Simulation summary

HSE06 on r2SCAN+rVV10 geometries gives a free-standing (110) slab of monoclinic (P21/c) Hf0.5Zr0.5O2 with 8 cation layers (hafnium and zirconium in alternating planes, 1 × (replacement of 3 O with 2 N) on each side per 38 Å² surface cell) (remark: not checked against measurements; the k-mesh can miss a band edge) an EEA from the bulk CB edge on the high-vacuum-level side of the film of 1.35 eV and an EA (bulk band edge, lower-vacuum-level surface) of 1.02 eV.